DFT results

Crystal	Symmetry	Method	Remark	Enthalpy of mixing ΔH_mix from the Fm-3m end members Sr2ScCuO6 and Ca2ScCuO6 [meV atom⁻¹]
SrCaScCuO6	No. 216	DFT-PBEsol	doubtful: the cell and its end members may not have kept one structure	3.071